| Crystal | Space group | Theory | Result |
|---|---|---|---|
| BaAg2Sn | R-3m | r2SCAN | avg. Bader vol. (Ba) 30.2 Å³; avg. Bader vol. (Ag) 25.6 Å³; avg. Bader vol. (Sn) 33.0 Å³ |
| CuAl(SO4)2 | C2/m | r2SCAN | avg. Bader vol. (Cu) 17.8 Å³; avg. Bader vol. (Al) 3.2 Å³; avg. Bader vol. (S) 3.4 Å³; avg. Bader vol. (O) 14.6 Å³ |
| Li2SbPO2F6 | P1 | r2SCAN | avg. Bader vol. (Li) 3.1 Å³; avg. Bader vol. (Sb) 20.1 Å³; avg. Bader vol. (P) 2.9 Å³; avg. Bader vol. (O) 17.6 Å³; avg. Bader vol. (F) 16.2 Å³ |
| Sc4RuIn3 | P4/mmm | r2SCAN | avg. Bader vol. (Sc) 12.5 Å³; avg. Bader vol. (Ru) 25.9 Å³; avg. Bader vol. (In) 30.2 Å³ |